Simulation summary

crystal	system	functional	remark	ΔE_ads for the molecularly adsorbed state (negative = stable) [eV]
amorphous SiO2 with 4.1 OH per nm²	H2 adsorbed on a full inhibitor layer of (dimethylamino)dimethyl(octyl)silane (bound by SiMe2(nOct)(NMe2) + H* → SiC10H23* + C2H7N; 2.8 per nm²), 1.45 nm² cell	rev-vdW-DF2//r2SCAN+rVV10	r2SCAN+rVV10 missed its lab check on layers' densities and losses; one patch of a glass that a learned potential made; the reference surface relaxed to a lower form; the slab has a lower form	-0.01
a-Al2O3 with an OH site density of 7.2 sites/nm²	MoO2Cl2 adsorbed on a full inhibitor layer of acetic acid (bound by AcOH + OH* → C2H3O2* + H2O; 5.4 per nm²), 1.11 nm² cell	r2SCAN+rVV10	not checked against measurements; one patch of a glass that a learned potential made; the reference layer relaxed to a lower form; the slab has a lower form	-0.94